Computed values

Mg3Ir2RuIn3 (P-62m) by SevenNet-l3i5 (machine-learned potential) => lowest optical phonon at the zone centre (negative if imaginary) 55.20 cm⁻¹
PtSrTa (P4/nmm, #129) by DFT-PBEsol (remark: doubtful: two programs disagree under PBEsol) => resistivity times mean free path, ρλ (along c) 45.21 10⁻¹⁶ Ω m²
O4ScTa (I-4m2, #119) by PET-OMAD-S (machine-learned potential) => volume 13.1 Å³/atom
ZnSnP2 (P-4m2), -2% biaxial strain in the (001) plane by HSEsol => theoretical smallest direct gap 1.420 eV; vs experiment: unstrained ZnSnP2 (I-42d): band gap = 1.66 eV